Calculated properties

[DFT (r2SCAN)] Cr2ThB6 (Immm): width of hyperbolic range = 0.00 eV, mean interband ε2 from 800 to 2500 nm = 48
[r²SCAN+rVV10] CaSr2GeN (P4/mmm): width of hyperbolic range = 0.00 eV, mean interband ε2 from 800 to 2500 nm = 9.6
[DFT (r2SCAN)] CaLaAu4 (I-4m2): width of hyperbolic range = 0.00 eV, mean interband ε2 from 800 to 2500 nm = 38
[DFT (r2SCAN)] Ru3Rh (P63/mmc): width of hyperbolic range = 0.00 eV, mean interband ε2 from 800 to 2500 nm = 55
[DFT (r2SCAN)] Au4RhMg2 (I4/mmm): width of hyperbolic range = 0.00 eV, mean interband ε2 from 800 to 2500 nm = 35
[DFT (r2SCAN)] In3Ir2Ti3 (P-62m): width of hyperbolic range = 0.00 eV, mean interband ε2 from 800 to 2500 nm = 48
[DFT (r2SCAN)] Rh4Y3Ge4 (Immm): width of hyperbolic range = 0.00 eV, mean interband ε2 from 800 to 2500 nm = 32
[DFT (r2SCAN)] Al8MgLa3 (R3m): width of hyperbolic range = 0.00 eV, mean interband ε2 from 800 to 2500 nm = 60
[DFT (r2SCAN)] ZnPtZr4 (I422): width of hyperbolic range = 0.00 eV, mean interband ε2 from 800 to 2500 nm = 59
[r²SCAN+rVV10] SrRhGe (P4/nmm): width of hyperbolic range = 0.00 eV, mean interband ε2 from 800 to 2500 nm = 19
[DFT (r2SCAN)] In5PdSr (P4/mmm): width of hyperbolic range = 0.00 eV, mean interband ε2 from 800 to 2500 nm = 50
[DFT (r2SCAN)] Ir2Rh6Nb (C2/m): width of hyperbolic range = 0.00 eV, mean interband ε2 from 800 to 2500 nm = 104
[DFT (r2SCAN)] CaIr2In9 (P6/mmm): width of hyperbolic range = 0.00 eV, mean interband ε2 from 800 to 2500 nm = 29
[DFT (r2SCAN)] IrY6Se3S2 (C2/m): width of hyperbolic range = 0.00 eV, mean interband ε2 from 800 to 2500 nm = 24
[DFT (r2SCAN)] Al2GaPtLa (I4mm): width of hyperbolic range = 0.00 eV, mean interband ε2 from 800 to 2500 nm = 37
[DFT (r2SCAN)] Sn3Ni4La2Sb (P-4m2): width of hyperbolic range = 0.00 eV, mean interband ε2 from 800 to 2500 nm = 25
[DFT (r2SCAN)] Sr2PdAuIn4 (Amm2): width of hyperbolic range = 0.00 eV, mean interband ε2 from 800 to 2500 nm = 33
[DFT (r2SCAN)] Ga6Zn12Au (R-3): width of hyperbolic range = 0.00 eV, mean interband ε2 from 800 to 2500 nm = 93
[r²SCAN+rVV10] La6Ge2PTe3 (C2/m): width of hyperbolic range = 0.00 eV, mean interband ε2 from 800 to 2500 nm = 5.5
[DFT (r2SCAN)] Ga3CuNi4Y2 (P-4m2): width of hyperbolic range = 0.00 eV, mean interband ε2 from 800 to 2500 nm = 41
[DFT (r2SCAN)] SnIn6Mg2 (C2/m): width of hyperbolic range = 0.00 eV, mean interband ε2 from 800 to 2500 nm = 91
[DFT (r2SCAN)] PdRh2Cr (P4/mmm): width of hyperbolic range = 0.00 eV, mean interband ε2 from 800 to 2500 nm = 71
[DFT (r2SCAN)] Mn2Fe (P-62m): width of hyperbolic range = 0.00 eV, mean interband ε2 from 800 to 2500 nm = 23
[r²SCAN+rVV10] Te3Se (C2/m): width of hyperbolic range = 0.20 eV, mean interband ε2 from 800 to 2500 nm = 33
[DFT (r2SCAN)] Ga4AuIr3Ca2 (P-4m2): width of hyperbolic range = 0.00 eV, mean interband ε2 from 800 to 2500 nm = 50
[DFT (r2SCAN)] Ni8As2P (Immm): width of hyperbolic range = 0.00 eV, mean interband ε2 from 800 to 2500 nm = 48
[DFT (r2SCAN)] AgGaAl2 (R-3m): width of hyperbolic range = 0.00 eV, mean interband ε2 from 800 to 2500 nm = 49
[DFT (r2SCAN)] Ni2Ti2Hf (P4/mbm): width of hyperbolic range = 0.00 eV, mean interband ε2 from 800 to 2500 nm = 56
[DFT (r2SCAN)] Zn2Cu3Ca2 (C2/m): width of hyperbolic range = 0.00 eV, mean interband ε2 from 800 to 2500 nm = 34
[DFT (r2SCAN)] Zn5Mg (P6/mmm): width of hyperbolic range = 0.00 eV, mean interband ε2 from 800 to 2500 nm = 52
[DFT (r2SCAN)] ZnGa5 (P4/mmm): width of hyperbolic range = 0.00 eV, mean interband ε2 from 800 to 2500 nm = 85
[DFT (r2SCAN)] AlAg2Li2 (C2/m): width of hyperbolic range = 0.00 eV, mean interband ε2 from 800 to 2500 nm = 11